DFT results

La2O5C [Cmcm]
functional: PBE
theoretical density: 5.25 g/cc
cohesion energy: 6.80 eV per atom